amorphous phase of InGaZnO₄ (3 K/ps quench), O atom (bonded to 1 In and 3 Zn at 1.94 to 2.23 Å), sample 8, generated by quenching, no defect introduced by LAK on r2SCAN geometries (remark: such values missed their lab check; a learned potential made the glass) => NQCC C_Q for ¹⁷O -2.29 MHz
amorphous In-Ga-Zn oxide (In:Ga:Zn = 2:1:1), O atom (bonded to 3 In and 1 Zn; 2.65 Å from the defect) at interstitial H (charge +1; as a hydroxyl; nearest metals Zn at 2.3 Å, In at 2.6 Å, In at 2.7 Å, In at 2.9 Å and In at 2.9 Å) by r2SCAN meta-GGA (remark: such values missed their lab check; a learned potential made the glass) => NQCC C_Q for ¹⁷O -1.98 MHz, quadrupolar asymmetry parameter η_Q 0.31
amorphous Ga2O3, O atom (bonded to 3 Ga; to 4 Ga without the defect; 3.91 Å from the defect) at an O vacancy holding one H (charge -1; as H on metal; the missing O was bonded to 4 Ga; nearest metals Ga at 1.2 Å, Ga at 1.5 Å, Ga at 3.2 Å, Ga at 3.4 Å and Ga at 3.4 Å) by r2SCAN meta-GGA (remark: such values missed their lab check; a learned potential made the glass; metals trap two of the electrons, and in HSE06 such forms are almost never as stable as charge +1) => NQCC C_Q for ¹⁷O 4.23 MHz, quadrupolar asymmetry parameter η_Q 0.12
a-In–Ga–Zn–O with cation ratio In:Ga:Zn = 1:2:1, O atom (bonded to 3 Ga; 3.99 Å from the defect) at interstitial H (charge +1; as a hydroxyl; nearest metals Ga at 2.5 Å, In at 2.7 Å, Zn at 2.7 Å, In at 2.9 Å and Ga at 2.9 Å) by r2SCAN meta-GGA (remark: such values missed their lab check; a learned potential made the glass) => NQCC C_Q for ¹⁷O 5.84 MHz, quadrupolar asymmetry parameter η_Q 0.37